Simulation summary

When Bi substituting for Te (site 3 of 5) in Cd3Mn2Te5 (Cm) (1 in 15) is calculated with RPBE, the net spin moment of the cell is 29 μB and the largest spin moment on one atom is 4.244 μB.
We ran r2SCAN on Zr6C5N (P-31m, #162) (remark: doubtful: it includes the strain energy of another functional's geometry) and found that its energy of mixing from ZrN and ZrC in the P63/mmc structure is 9.794 meV/atom.
When a neutral missing Ge atom in brunogeierite (GeFe2O4) (supercell size: 28 atoms) is calculated with PBEsol, the spin polarisation near the Fermi level is -39.07 % and the largest spin moment on one atom is 3.647 μB.
We ran r2SCAN on the (110) surface of Zr2CN (P4/mmm) (9.2 Å film) and found that its surface energy is 1.56 J/m2.
When a B dopant on a Ge site (site 1 of 2) in SnZrGe2Si2N8 (Pm, #6) (1 out of 6) is calculated with r²SCAN+D3(BJ) (remark: doubtful: it includes the strain energy of another functional's geometry), the substitution energy is 1.19 eV.
When a (10-10) surface slab of Fe-Ni compound Fe2Ni (thickness ≈ 10 Å, indexed as {211} in the underlying cubic cell, Mn substituted for the outermost Fe) is calculated with LDA, the density of states within about 0.2 eV of the Fermi level is 1.357 states/eV per atom, the spin polarisation near the Fermi level is -44.77 % and the largest spin moment on one atom is 3.485 μB.
We ran r2SCAN on CaPbZrTiO6 (Pm, #6) (remark: doubtful: it includes the strain energy of another functional's geometry) and found that its energy of mixing from CaPbTi2O6 and CaPbZr2O6 in the Pmm2 structure is 7.651 meV/atom.
When a neutral missing Sb atom (site 3 of 3) in BiSb3Te6 (Cm, #8) (vs. pure elements, 30 atoms/cell) is calculated with PBE+D3 (remark: doubtful: it includes the strain energy of another functional's geometry), the formation energy is 0.98 eV.